Calculated properties

Within DFT-HSE06, an isolated sheet of rhombohedral Bi2ZnTe4 (space group R-3m) (1 layer) is found to have an electron affinity χ of 4.30 eV.
Within DFT-r2SCAN, the body-centered cubic elemental potassium(110) surface (3.7 Å film) (remark: doubtful: it includes the strain energy of another functional's geometry) is found to have an E_surf of 0.12 J/m2. In experiments on K (Im-3m), the mean surface energy is 0.12 J/m².
Within DFT-r2SCAN, BaCaRu2O6 (space group Fm-3m) is found to have a cell volume per atom of 12.4 Å^3/atom.
Within DFT-PBE, bromine at the chlorine position (BrCl) in tetragonal Bi2LuO4Cl (space group P4/mmm) (1 in 4) is found to have a ΔE_sub of 0.30 eV.